DFT results

Formula, Space group, System, Method, Remark, Result, experiment
Li2AlGaTe4, "I-4, No. 82", -, GW (G₀W₀@PBE), -, calculated bandgap 2.68 eV, -
NaCl-type indium(III) arsenide, -, -, DFT-PBEsol, -, lattice parameter along the a axis 5.642 Å; density 7.016 g cm⁻³; nearest-neighbor distance averaged over all atoms 2.821 Å; closest atom–atom distance 2.821 Å, InAs (F-43m): density = 5.67 g/cm³
Ru2P (diruthenium phosphide), "Fm-3m, No. 225", -, DFT-r2SCAN, -, ΔEf -0.36 eV/atom, -
IrNi2Cu, Pmmm, -, MACE-MPA-0 (machine-learned potential), -, mean atomic volume 12.2 Å^3/atom, -
Al5InN6, "P2/m, No. 10", "neutral Al vacancy defect (Vac_Al) (site 3 of 3), cell size N_atoms = 24", DFT-PBEsol, "doubtful: the moment doesn't fit the electron count, so bands are partly filled on this k-mesh", net spin magnetic moment per cell 0.802 Bohr magnetons; maximum local spin moment 0.093 Bohr magnetons, -
RhCo4Ni2, "R3m, No. 160", -, SevenNet-l3i5 (machine-learned potential), -, C44 74.38 GPa, -
Co, Fm-3m, "(111) surface, 22.0 Å film", DFT-PBE, doubtful: it includes the strain energy of another functional's geometry, surface energy per unit area 2.11 J/m², "Co (Fm-3m): mean surface energy = 1.95 J/m² (solid-vapour, near melting point)"
Hf2Zr2S4TeSe3, "P1, No. 1", -, rSCAN, doubtful: it includes the strain energy of another functional's geometry, ΔEf -1.28 eV/atom, -
AlP (aluminium phosphide), "Imm2, No. 44", "neutral Al vacancy defect (Vac_Al), -1% biaxial strain in the (110) plane, 32-atom supercell", DFT-PBEsol, "doubtful: the moment doesn't fit the electron count, so bands are partly filled on this k-mesh", net spin magnetic moment per cell 1.889 Bohr magnetons; maximum local spin moment 0.178 Bohr magnetons, -
Sn3Ge2, "P4/mbm, No. 127", -, DFT-PBE, -, lattice parameter along the a axis 8.078 Å; lattice parameter c 3.751 Å; density 6.802 g cm⁻³; nearest-neighbor distance averaged over all atoms 3.037 Å; closest atom–atom distance 3.017 Å, -
TiNbMo2, "C2/m, No. 12", "neutral Ti-on-Mo antisite (Ti_Mo), 32-atom simulation cell, with respect to the elemental phases", PET-OMat-S (machine-learned potential), -, ΔEf 0.10 eV, -
PtNi2Al3(0 1 0), "Cmmm, No. 65", 18.5 Å thick layer, DFT-PBEsol, -, nearest-neighbor distance averaged over all atoms 2.497 Å; vertical distance between the film's topmost and bottommost nuclei 16.77 Å; closest atom–atom distance 2.425 Å, -
C15 ScIr2, Fd-3m, "Pt substituting for Ir, 6.25% Pt", DFT-PBE, -, mean density of states in a window of roughly ±0.4 eV centred on EF 0.774 states/eV per atom, -
ZrMo2, I41/amd, "Ti substituting for Zr, under -0.8% of biaxial strain in the (001) plane, 1 in 8", DFT-PBEsol, -, mean density of states in a window of roughly ±0.4 eV centred on EF 0.634 states/eV per atom, -
KAuCl4 (potassium gold(III) chloride), "I4/mcm, No. 140", "(1 0 0)-oriented surface, 3.5 Å thick layer", PW91, doubtful: it includes the strain energy of another functional's geometry, surface energy per unit area 0.09 J/m², -
FeB-type hafnium monosilicide(0 1 0), "Pnma, No. 62", 5.6 Å thick layer, DFT-PBEsol, -, workfunction 3.88 eV, -
Bi6TeSe5, P3m1, "neutral Se vacancy (site 5 of 5), 36-atom cell", DFT (LDA), -, calculated energy gap between occupied and unoccupied states 0.017 eV, -
ZnCuSn6O8, "I4mm, No. 107", -, r2SCAN+rVV10, -, calculated bandgap 0.00 eV, -
SnSiO4(0 1 0), "Cmmm, No. 65", 9.7 Å thick layer, DFT-PBE, -, calculated bandgap 1.27 eV, -
Ru2RhPt, Pmm2, -, DFT-PBEsol, -, lattice parameter along the a axis 2.711 Å; lattice parameter b 4.337 Å; lattice parameter c 4.692 Å, -
rock-salt magnesium selenide, -, "neutral O at an interstitial site (O_i), cell size N_atoms = 32", DFT (LDA), -, calculated largest gap near EF 1.690 eV; calculated energy gap between occupied and unoccupied states 1.690 eV, "undoped MgSe (zinc blende, F-43m): band gap = 4.05 eV (300 K)"
InTe (indium(II) telluride), "I4/mcm, No. 140", "Sb at the In position (Sb_In) (10-fold site), 1 of 16 replaced", optB88-vdW, doubtful: it includes the strain energy of another functional's geometry, substitution energy E_sub 1.88 eV, -
TaMo3Se8, "Cm, No. 8", "free-standing 2D crystal, 2-layer slab", r2SCAN+SOC, -, calculated bandgap 0.00 eV, -
CsSeO4(0 0 1), "I41/amd, No. 141", 3.6 Å thick layer, DFT-r2SCAN, -, mean density of states in a window of roughly ±0.2 eV centred on EF 1.563 states/eV per atom, -